DFT results

Calculations on Ga3InAs4 (P-43m) with HSE06 + SOC yield an undoped Seebeck coefficient at 600 K of -545 μV K⁻¹ and an undoped Seebeck coefficient at 900 K of -348 μV K⁻¹.